Computed values

| compound | system | theory | remark | activation energy Q_p for permeation from gaseous triplet O2 on a per-atom basis [eV] |
|---|---|---|---|---|
| an extra O atom in amorphous VN | begun with parallel moments, in one cell, at the highest saddle of the easiest endless path, with nearby atoms V 1.93, V 1.98, V 2.00 Å away, without zero-point energy | RPBE on rescaled PBEsol geometries | not checked against measurements; for H in metallic glasses such barriers are mostly above the measured ones; a learned potential made the glass | -0.87 |